| crystal | symmetry | case | theory | remark | result |
|---|---|---|---|---|---|
| ordered In0.75Ga0.25As | R3m, rhombohedral | +1.6% biaxial strain parallel to (0001) | DFT-r2SCAN | - | lowest zone-center optical phonon frequency (negative if imaginary) 38.06 cm^-1 |
| MoO12TeW2 | Pmmm, orthorhombic | pressure: 4.5 GPa | DFT-PBEsol | - | average volume per atom 13.4 Å^3/atom |
| CdS | P-6m2, hexagonal | - | PBE+D3(BJ) | doubtful | DOS within ~0.4 eV of EF 0.178 states/eV per atom |
| AlCoCuW | Pmm2, orthorhombic | - | EAM (force field) | doubtful: it relaxed to a cell whose proportions differ from the given one's by over 8% | average volume per atom 13.9 Å^3/atom |
| ordered WS1.5Se0.5 | Pm, monoclinic | - | vdW-DF2 | - | E_f -0.87 eV atom⁻¹ |
| LiSbTe2 | R3m, rhombohedral | - | DFT-PBE | - | average volume per atom 36.9 Å^3/atom |
| cubic CoGe | - | - | LAK | - | average volume per atom 12.5 Å^3/atom |
| Cr3NaO8Y | P3m1, trigonal | - | PBE+U | - | E_f -2.31 eV atom⁻¹ |
| Pt2S8SnTi | C2/m, monoclinic | - | MACE-MPA-0 (machine-learned potential) | - | E_f -0.54 eV atom⁻¹ |
| AlMoNiW | F-43m, cubic | - | SevenNet-l3i5 (machine-learned potential) | - | second-order elastic constant C11 171.8 GPa; second-order elastic constant C12 187.5 GPa; second-order elastic constant C44 3.86 GPa |
| BiS4Sb | P-6m2, hexagonal | - | PBE+D3(BJ) | - | average volume per atom 22.6 Å^3/atom |
| AgCuPdSn | Pm, monoclinic | - | DFT-PBEsol | - | average volume per atom 15.9 Å^3/atom |
| CdPb5Se6 | C2/m, monoclinic | - | LAK | - | calculated minimum direct band gap 1.324 eV |
| GeN4Si2 | Imma, orthorhombic | uniaxial strain ∥ [100]: +1.2% | DFT-PBEsol | - | length of lattice vector a 5.651 Å; b 5.607 Å; cell length c 7.879 Å; calculated density 4.918 g/cm3; mean distance to the closest neighbouring atom 1.831 Å; minimum distance from Si to its nearest neighbors 1.787 Å |
| H6Mg2Os | Fm-3m, cubic | +3% biaxial strain parallel to (111) | PET-OMat-S (machine-learned potential) | - | strain-induced change in total energy 6.699 meV atom⁻¹; mean in-plane stress (negative in compression) 4.011 GPa |
| Al2As6Ga3In | P3m1, trigonal | +1% biaxial strain parallel to (11-20) | DFT-PBEsol | - | calculated band gap 0.15 eV |